Compound, Symmetry, Method, Cu 3d electron count per atom (filled states), Mean energy of the filled copper 3d states measured from the valence band edge [eV], V 3d electron count per atom (filled states), Mean energy of the filled vanadium 3d states measured from the valence band edge [eV], O 2p electron count per atom (filled states), Mean energy of the filled oxygen 2p states measured from the valence band edge [eV]
CuLiO₁₂V₄, "C2, No. 5", r2SCAN, 8.8, -3.60, 2.9, -3.23, 4.8, -2.28